## CaSc2O4 (Pnma)
DFT (r2SCAN) results
elongation of the equilibrium crystal shape: 1.06
equilibrium morphology flatness: 1.09
surface area fraction of the dominant form on the equilibrium crystal shape: 35 %
mean surface energy of the equilibrium morphology: 1.39 J m-2
energy of formation of a 5 nm nanocrystal: -3.561 eV/atom
Wulff crystal sphericity: 0.931

## CuAlTe2 (I-42d)
DFT (r2SCAN) results
elongation of the equilibrium crystal shape: 1.22
equilibrium morphology flatness: 1
surface area fraction of the dominant form on the equilibrium crystal shape: 41 %
mean surface energy of the equilibrium morphology: 0.42 J m-2
energy of formation of a 5 nm nanocrystal: -0.330 eV/atom
Wulff crystal sphericity: 0.92

## In8BiAs7 (F-43m)
r²SCAN+rVV10 results
elongation of the equilibrium crystal shape: 1
equilibrium morphology flatness: 1
surface area fraction of the dominant form on the equilibrium crystal shape: 89 %
mean surface energy of the equilibrium morphology: 0.629 J m-2
energy of formation of a 5 nm nanocrystal: -0.147 eV/atom
Wulff crystal sphericity: 0.93

## tetragonal gallium telluride (GaTe) (I4/mcm)
r²SCAN+rVV10 results
remark: with most of the surface rearranged
elongation of the equilibrium crystal shape: 2.1
equilibrium morphology flatness: 1
surface area fraction of the dominant form on the equilibrium crystal shape: 93 %
mean surface energy of the equilibrium morphology: 0.23 J m-2
energy of formation of a 5 nm nanocrystal: -0.175 eV/atom
Wulff crystal sphericity: 0.86

## Fe6CoSi (P4/mmm)
DFT (r2SCAN) results
elongation of the equilibrium crystal shape: 1
equilibrium morphology flatness: 1.02
mean surface energy of the equilibrium morphology: 2.44 J m-2
energy of formation of a 5 nm nanocrystal: 0.065 eV/atom
Wulff crystal sphericity: 0.97

## Ba3GeCl2 (Immm)
r²SCAN+rVV10 results
elongation of the equilibrium crystal shape: 1.14
equilibrium morphology flatness: 1.65
surface area fraction of the dominant form on the equilibrium crystal shape: 31 %
mean surface energy of the equilibrium morphology: 0.39 J m-2
energy of formation of a 5 nm nanocrystal: -1.700 eV/atom
Wulff crystal sphericity: 0.84

## rhombohedral NaAc3Pt8 (R3m)
DFT (r2SCAN) results
elongation of the equilibrium crystal shape: 1
equilibrium morphology flatness: 1.01
surface area fraction of the dominant form on the equilibrium crystal shape: 33 %
mean surface energy of the equilibrium morphology: 1.22 J m-2
energy of formation of a 5 nm nanocrystal: -0.807 eV/atom
Wulff crystal sphericity: 0.98

## orthorhombic RbSn3As3 (Pnma)
r²SCAN+rVV10 results
elongation of the equilibrium crystal shape: 1.11
equilibrium morphology flatness: 1.66
surface area fraction of the dominant form on the equilibrium crystal shape: 29 %
mean surface energy of the equilibrium morphology: 0.51 J m-2
energy of formation of a 5 nm nanocrystal: -0.201 eV/atom
Wulff crystal sphericity: 0.89

## Pd3S (Cmcm)
r²SCAN+rVV10 results
elongation of the equilibrium crystal shape: 1.07
equilibrium morphology flatness: 1.098
surface area fraction of the dominant form on the equilibrium crystal shape: 33 %
mean surface energy of the equilibrium morphology: 1.38 J m-2
energy of formation of a 5 nm nanocrystal: -0.106 eV/atom
Wulff crystal sphericity: 0.97

## orthorhombic Zr4AlN2 (Cmcm)
r²SCAN+rVV10 results
elongation of the equilibrium crystal shape: 1.05
equilibrium morphology flatness: 1.03
surface area fraction of the dominant form on the equilibrium crystal shape: 32.9 %
mean surface energy of the equilibrium morphology: 2.12 J m-2
energy of formation of a 5 nm nanocrystal: -1.062 eV/atom
Wulff crystal sphericity: 0.93

## tetragonal Hf2Al (I4/mcm)
r²SCAN+rVV10 results
elongation of the equilibrium crystal shape: 1
equilibrium morphology flatness: 1.018
mean surface energy of the equilibrium morphology: 2.18 J m-2
energy of formation of a 5 nm nanocrystal: 0.031 eV/atom
Wulff crystal sphericity: 0.97

## RbGaO2 (Pbca)
DFT (r2SCAN) results
elongation of the equilibrium crystal shape: 1.05
equilibrium morphology flatness: 1.09
surface area fraction of the dominant form on the equilibrium crystal shape: 44 %
mean surface energy of the equilibrium morphology: 0.895 J m-2
energy of formation of a 5 nm nanocrystal: -1.893 eV/atom
Wulff crystal sphericity: 0.90

## hexagonal Co3Si (P6_3/mmc)
DFT (r2SCAN) results
elongation of the equilibrium crystal shape: 1.04
equilibrium morphology flatness: 1
surface area fraction of the dominant form on the equilibrium crystal shape: 43 %
mean surface energy of the equilibrium morphology: 1.846 J m-2
energy of formation of a 5 nm nanocrystal: 0.015 eV/atom
Wulff crystal sphericity: 0.92

## cubic scandium dodecaboride
DFT (r2SCAN) results
remark: with most of the surface rearranged
elongation of the equilibrium crystal shape: 1
equilibrium morphology flatness: 1
mean surface energy of the equilibrium morphology: 2.64 J m-2
energy of formation of a 5 nm nanocrystal: -0.067 eV/atom
Wulff crystal sphericity: 0.97
{100} Wulff area fraction: 26.2 %

## Y4Sb3Se (Cmmm)
r²SCAN+rVV10 results
elongation of the equilibrium crystal shape: 1.06
equilibrium morphology flatness: 1
mean surface energy of the equilibrium morphology: 0.712 J m-2
energy of formation of a 5 nm nanocrystal: -1.391 eV/atom
Wulff crystal sphericity: 0.81

## tetragonal BaHfN2 (P4/nmm)
r²SCAN+rVV10 results
elongation of the equilibrium crystal shape: 1
equilibrium morphology flatness: 1.73
surface area fraction of the dominant form on the equilibrium crystal shape: 43 %
mean surface energy of the equilibrium morphology: 1.12 J m-2
energy of formation of a 5 nm nanocrystal: -1.468 eV/atom
Wulff crystal sphericity: 0.86

## A15 Nb3Te
DFT (r2SCAN) results
elongation of the equilibrium crystal shape: 1
equilibrium morphology flatness: 1
mean surface energy of the equilibrium morphology: 1.644 J m-2
energy of formation of a 5 nm nanocrystal: 0.007 eV/atom
Wulff crystal sphericity: 0.95

## tetragonal Ba3V2O7 (I4/mmm)
DFT (r2SCAN) results
remark: with most of the surface rearranged
elongation of the equilibrium crystal shape: 1
equilibrium morphology flatness: 1.655
surface area fraction of the dominant form on the equilibrium crystal shape: 46 %
mean surface energy of the equilibrium morphology: 0.55 J m-2
energy of formation of a 5 nm nanocrystal: -2.892 eV/atom
Wulff crystal sphericity: 0.85

## trigonal barium tetragermanate (BaGe4O9) (P321)
r²SCAN+rVV10 results
elongation of the equilibrium crystal shape: 1
equilibrium morphology flatness: 1.47
surface area fraction of the dominant form on the equilibrium crystal shape: 87 %
mean surface energy of the equilibrium morphology: 1.12 J m-2
energy of formation of a 5 nm nanocrystal: -2.029 eV/atom
Wulff crystal sphericity: 0.88

## cubic GdPd3 (Pm-3m)
DFT (r2SCAN) results
elongation of the equilibrium crystal shape: 1
equilibrium morphology flatness: 1
surface area fraction of the dominant form on the equilibrium crystal shape: 41.1 %
mean surface energy of the equilibrium morphology: 1.55 J m-2
energy of formation of a 5 nm nanocrystal: -0.642 eV/atom
Wulff crystal sphericity: 0.97

## Sc6RhTe2 (P-62m)
DFT (r2SCAN) results
elongation of the equilibrium crystal shape: 1.51
equilibrium morphology flatness: 1
surface area fraction of the dominant form on the equilibrium crystal shape: 62 %
mean surface energy of the equilibrium morphology: 0.91 J m-2
energy of formation of a 5 nm nanocrystal: -0.704 eV/atom
Wulff crystal sphericity: 0.91

## tetragonal In2BiSb (I-42d)
r²SCAN+rVV10 results
elongation of the equilibrium crystal shape: 1.02
equilibrium morphology flatness: 1
mean surface energy of the equilibrium morphology: 0.499 J m-2
energy of formation of a 5 nm nanocrystal: 0.025 eV/atom
Wulff crystal sphericity: 0.94

## hexagonal La5Pb3 (P6_3/mcm)
r²SCAN+rVV10 results
elongation of the equilibrium crystal shape: 1
equilibrium morphology flatness: 1.12
surface area fraction of the dominant form on the equilibrium crystal shape: 34 %
mean surface energy of the equilibrium morphology: 0.942 J m-2
energy of formation of a 5 nm nanocrystal: -0.485 eV/atom
Wulff crystal sphericity: 0.96

## rhombohedral Ca4IrO6 (R-3c)
DFT (r2SCAN) results
elongation of the equilibrium crystal shape: 1.528
equilibrium morphology flatness: 1
surface area fraction of the dominant form on the equilibrium crystal shape: 50 %
mean surface energy of the equilibrium morphology: 1.14 J m-2
energy of formation of a 5 nm nanocrystal: -2.479 eV/atom
Wulff crystal sphericity: 0.93

## hexagonal CaZnSi (P6_3/mmc)
r²SCAN+rVV10 results
elongation of the equilibrium crystal shape: 1
equilibrium morphology flatness: 1.12
surface area fraction of the dominant form on the equilibrium crystal shape: 26 %
mean surface energy of the equilibrium morphology: 1.228 J m-2
energy of formation of a 5 nm nanocrystal: -0.334 eV/atom
Wulff crystal sphericity: 0.97

## monoclinic SrBi2 (C2/m)
r²SCAN+rVV10 results
elongation of the equilibrium crystal shape: 1.3
equilibrium morphology flatness: 1.065
surface area fraction of the dominant form on the equilibrium crystal shape: 25 %
mean surface energy of the equilibrium morphology: 0.45 J m-2
energy of formation of a 5 nm nanocrystal: -0.475 eV/atom
Wulff crystal sphericity: 0.91

## monoclinic Zr2AlGe (P2_1/m)
DFT (r2SCAN) results
elongation of the equilibrium crystal shape: 1.01
equilibrium morphology flatness: 1.09
mean surface energy of the equilibrium morphology: 1.751 J m-2
energy of formation of a 5 nm nanocrystal: -0.488 eV/atom
Wulff crystal sphericity: 0.92

## monoclinic La5W2O12 (C2/m)
DFT (r2SCAN) results
elongation of the equilibrium crystal shape: 1.07
equilibrium morphology flatness: 1.247
surface area fraction of the dominant form on the equilibrium crystal shape: 54 %
mean surface energy of the equilibrium morphology: 0.92 J m-2
energy of formation of a 5 nm nanocrystal: -3.165 eV/atom
Wulff crystal sphericity: 0.89

## trigonal Ti8Sn4ON3 (P-3m1)
DFT (r2SCAN) results
elongation of the equilibrium crystal shape: 1.17
equilibrium morphology flatness: 1
surface area fraction of the dominant form on the equilibrium crystal shape: 41.6 %
mean surface energy of the equilibrium morphology: 1.23 J m-2
energy of formation of a 5 nm nanocrystal: -1.074 eV/atom
Wulff crystal sphericity: 0.93

## tetragonal Ta2Te (P4/nmm)
DFT (r2SCAN) results
elongation of the equilibrium crystal shape: 1
equilibrium morphology flatness: 12.03
surface area fraction of the dominant form on the equilibrium crystal shape: 85 %
Wulff crystal sphericity: 0.40

## orthorhombic tricopper arsenide (Cu3As) (Pmmn)
DFT (r2SCAN) results
remark: with most of the surface rearranged
elongation of the equilibrium crystal shape: 1.12
equilibrium morphology flatness: 1.22
surface area fraction of the dominant form on the equilibrium crystal shape: 28 %
mean surface energy of the equilibrium morphology: 0.654 J m-2
energy of formation of a 5 nm nanocrystal: 0.129 eV/atom
Wulff crystal sphericity: 0.89

## rhombohedral ScZr4Te8 (R-3m)
r²SCAN+rVV10 results
elongation of the equilibrium crystal shape: 1
equilibrium morphology flatness: 1.313
surface area fraction of the dominant form on the equilibrium crystal shape: 49 %
mean surface energy of the equilibrium morphology: 0.54 J m-2
energy of formation of a 5 nm nanocrystal: -0.994 eV/atom
Wulff crystal sphericity: 0.89